{"formula": "F6Fr2GdRb", "sg": "Fm-3m", "xc": "r²SCAN", "electric field gradient (EFG) Vzz at francium nuclei [×10²¹ V/m²]": 0.00, "electric field gradient (EFG) Vzz at rubidium nuclei [×10²¹ V/m²]": 0.00, "electric field gradient (EFG) Vzz at gadolinium nuclei [×10²¹ V/m²]": 0.00, "electric field gradient (EFG) Vzz at fluorine nuclei [×10²¹ V/m²]": -0.41, "F quadrupolar asymmetry parameter ηQ": 0.00}
{"formula": "CaCl6RbSc", "sg": "P-31c", "xc": "r2SCAN+rVV10", "electric field gradient (EFG) Vzz at rubidium nuclei [×10²¹ V/m²]": -1.19, "Rb quadrupolar asymmetry parameter ηQ": 0.00, "Rb quadrupolar coupling constant CQ (absolute value) [MHz]": 3.83, "frequency of the uppermost Rb NQR line [MHz]": 1.92, "electric field gradient (EFG) Vzz at calcium nuclei [×10²¹ V/m²]": 0.75, "Ca quadrupolar asymmetry parameter ηQ": 0.00}
{"formula": "IrLa4PTe2", "sg": "P2/m", "xc": "r2SCAN+rVV10", "free-carrier plasma frequency [eV]": 2.08, "Fermi velocity vF (rms) [×10⁵ m/s]": 2.63, "ρ0 × λ [×10⁻¹⁶ Ω m²]": 31.8, "minimum plasma energy ħω_p [eV]": 1.60, "highest plasma frequency ωp in any direction [eV]": 2.28, "figure of merit ρλ along the optimal transport axis [×10⁻¹⁶ Ω m²]": 26.4}
{"formula": "Pd3Au2Zn2", "sg": "R-3m", "xc": "r²SCAN", "4d-projected electron count per Pd site in the occupied bands": 9.6, "centre of gravity of the occupied Pd 4d states with respect to the Fermi energy [eV]": -2.90, "5d-projected electron count per Au site in the occupied bands": 9.8, "centre of gravity of the occupied Au 5d states with respect to the Fermi energy [eV]": -4.13, "3d-projected electron count per Zn site in the occupied bands": 10, "centre of gravity of the occupied Zn 3d states with respect to the Fermi energy [eV]": -7.30}
{"formula": "Ca2GeIr4Si3", "sg": "P-4m2", "xc": "r²SCAN", "minimum Ir–Si interatomic distance [Å]": 2.41, "minimum Ir–Ge interatomic distance [Å]": 2.45, "minimum Ca–Ir interatomic distance [Å]": 3.15}
{"formula": "Pd4YZn3", "sg": "R-3m", "xc": "r²SCAN", "real part ε1 of the complex permittivity for 633 nm light": -9.2, "imaginary relative permittivity (2nk) at 633 nm": 11}
{"formula": "Sc2Mg2AuHgZn2", "sg": "P-4m2", "xc": "r²SCAN", "small-sphere absorption in water over the 400–700 nm range [μm²/μm³]": 16, "small-sphere absorption in water over the 700–1350 nm range [μm²/μm³]": 5.9}
{"formula": "ScAuGa", "sg": "Pnma", "xc": "r²SCAN", "bare conduction-electron plasma energy Ep [eV]": 4.18, "smallest principal value of unscreened ħω_p [eV]": 3.86, "lowest plasmon energy ħω_pl [eV]": 13.54, "solar absorptance at zero transmittance [%]": 47, "T_vis of a 10 nm film [%]": 29, "spectral width of the hyperbolic regime [eV]": 0.00}
{"formula": "Al2V3W3", "sg": "R32", "xc": "r²SCAN", "small-sphere absorption in water over the 400–700 nm range [μm²/μm³]": 9.9, "small-sphere absorption in water over the 700–1350 nm range [μm²/μm³]": 3.5}
{"formula": "KBeAs", "sg": "P-6m2", "xc": "r²SCAN", "bulk modulus B0 [GPa]": 43}
{"formula": "V5Mo4Ru", "sg": "P4/mmm", "xc": "r²SCAN", "DOS(EF) [per eV per atom]": 0.55}
{"formula": "AsCa2Pt2", "sg": "Immm", "xc": "r²SCAN", "atomic volume [Å³/atom]": 20.9}
{"formula": "NpO6Rb2Zr", "sg": "Fm-3m", "xc": "r2SCAN+U", "magnetic moment per atom [μB per atom]": 0.00}
{"formula": "NbVNiPt", "sg": "Pmmm", "xc": "r²SCAN", "atomic volume [Å³/atom]": 14.0}
{"formula": "Na4Te8UZr3", "sg": "R-3m", "xc": "r2SCAN+rVV10", "formation enthalpy [eV per atom]": -1.10}
{"formula": "Cu3Mn2Pt3", "sg": "Pmmm", "xc": "r²SCAN", "d(log moment)/d(log volume)": 0.37, "inverse volume compressibility [GPa]": 180}
{"formula": "CuGaICl3", "sg": "P1", "xc": "r2SCAN+rVV10 shifted to the HSE06 gap", "optical absorption edge at 1 μm⁻¹ (direct transitions only) [eV]": 3.77, "calculated onset energy in excess of the band gap Eg [eV]": 0.13, "optical absorption edge at 10 μm⁻¹ (direct transitions only) [eV]": 4.18, "α_direct at λ = 589 nm [per μm]": 0.00, "ideal solar cell efficiency for a 0.5 μm thick absorber with direct absorption only [%]": 0.4}
{"formula": "Fe4MnTa", "sg": "F-43m", "xc": "r²SCAN", "d(log moment)/d(log volume)": 0.92, "inverse volume compressibility [GPa]": 175}
{"formula": "As3Ca2Mg5N2", "sg": "I4/mmm", "xc": "r²SCAN", "Ca 3d partial density of states at the Fermi level per eV per Ca atom": 0.12, "As 4s partial density of states at the Fermi level per eV per As atom": 0.002, "As 4p partial density of states at the Fermi level per eV per As atom": 0.87, "N 2p partial density of states at the Fermi level per eV per N atom": 0.47}
{"formula": "HfFeGa5", "sg": "P4/mmm", "xc": "r²SCAN", "⟨μ_spin(Fe)⟩ including induced moments [Bohr magnetons]": 1.39}
{"formula": "Y3Au4Sn4", "sg": "Immm", "xc": "r²SCAN", "formation enthalpy [eV per atom]": -0.70}
{"formula": "Pd8AuGa2", "sg": "Immm", "xc": "r²SCAN", "4p-projected electron count per Ga site in the occupied bands": 2.0, "centre of gravity of the occupied Ga 4p states with respect to the Fermi energy [eV]": -3.71}
{"formula": "CoO6P2", "sg": "C2/c", "xc": "r2SCAN+U", "shear modulus [GPa]": 51.1, "E [GPa]": 128, "Poisson's ratio": 0.26, "calculated density [g/cm^3]": 3.50, "inverse volume compressibility [GPa]": 86.1, "universal anisotropic index": 0.55}
{"formula": "C10H12AgF3N2O2", "sg": "P-1", "xc": "r2SCAN+rVV10", "minimum C–H interatomic distance [Å]": 1.09, "minimum C–O interatomic distance [Å]": 1.23, "minimum C–F interatomic distance [Å]": 1.34, "minimum C–N interatomic distance [Å]": 1.34, "minimum Ag–N interatomic distance [Å]": 2.25}